DFT results

crystal & case & method & remark & result \\
\hline
the aqueous oxidation of the Si-Ge bond of SiH2(OH)-GeH3 (a cluster model of SiGe) by H2SO5 & 3 further explicit waters, etchant at 1 mol/L, its parts already together, multistep oxidation & ωB97M-V/SMD//B3LYP-D4 & this method missed its lab check; no saddle was found, so a constrained structure stands in for it & ΔG‡(TS1) relative to separated reactants (Si–O formation + 2 H transfers, 25 °C) 59.2 kJ mol⁻¹ \\
aqueous cleavage of the Si-O bond of Si((CH2)3NH2)(OH)2-OSiH3 (a cluster model of a low-k film or a silane's monolayer) by water (helped by H3PO4) & 3 further explicit waters, etchant at 1 mol/L, associative path & ωB97M-V/SMD//B3LYP-D4 & this method missed its lab check; in ωB97M-V/SMD it lies below a neighboring minimum, so is no barrier from that side & G_rel of the Si–O bond-forming, H-transfer transition state TS1 (25 °C, zero at separated reactants) 32.7 kJ mol⁻¹ \\
the aqueous oxidation of the Si-H bond of Si(SiH3)F2-H (a cluster model of silicon) by H2O2 with HF & 3 further explicit waters, etchant at 1 mol/L, its parts already together, multistep oxidation & PBE0-D3(BJ)/SMD//B3LYP-D4 & this method missed its lab check; in ωB97M-V/SMD it lies below a neighboring minimum, so is no barrier from that side & G_rel of the Si–O bond-forming, H-transfer transition state TS1 (25 °C, zero at separated reactants) 33.4 kJ mol⁻¹ \\
aqueous Si-O scission with OH⁻ as the etching species (SiF3-OSiH3 cluster for SiO2) & no further explicit waters, etchant at 1 mol/L, associative path & ωB97M-V/SMD//B3LYP-D4 & this method missed its lab check; no saddle was found, so a constrained structure stands in for it; with so few waters the separated reactants lie too high, so the etchant seems too reactive & Gibbs free energy of the first transition state (Si-O bond formation) relative to the separated reactants at 25 °C 17.8 kJ mol⁻¹ \\